At the DLPNO-CCSD(T)/CBS//B3LYP-D4 plus ωB97M-V/SMD solvation level, the Si–N bond-breaking reaction between HF and Si(OH)3-NH2 (silicon nitride in the cluster approximation) under aqueous conditions (3 further explicit waters, etchant at 1 mol/L, associative path) (remark: this method missed its lab check) shows a reactant-complex free energy at 25 °C, referenced to the free reactants of 7.2 kJ/mol, a Gibbs free energy of the first transition state (Si-F bond formation) relative to the separated reactants at 25 °C of 14.8 kJ/mol, a ΔG of the adduct intermediate with respect to the separate reactants at 25 °C of -47.6 kJ/mol, a Gibbs energy at 25 °C of the second transition state, where the silicon–nitrogen bond breaks, referenced to infinitely separated reactants of -31.9 kJ/mol and a product-complex free energy at 25 °C, referenced to the free reactants of -48.7 kJ/mol. At the ωB97M-V/SMD//B3LYP-D4 level, the aqueous GeF3-H + HF reaction (Ge-H cleavage) (3 further explicit waters, etchant at 1 mol/L, associative path) (remark: this method missed its lab check) shows a reactant-complex free energy at 25 °C, referenced to the free reactants of 31.6 kJ/mol, a Gibbs free energy of the first intermediate (adduct) relative to the separated reactants at 25 °C of 13.0 kJ/mol, a Gibbs free energy of TS2 (Ge–F bond formation with H transfer) relative to the separated reactants at 25 °C of 50.3 kJ/mol, a ΔG(IM2) relative to isolated reactants (adduct, T = 25 °C) of 10.2 kJ/mol, a Gibbs energy of the third transition state relative to the separated reactants (Ge-H breaks and H transfer, 25 °C) of 84.1 kJ/mol and a product-complex free energy at 25 °C, referenced to the free reactants of -29.4 kJ/mol.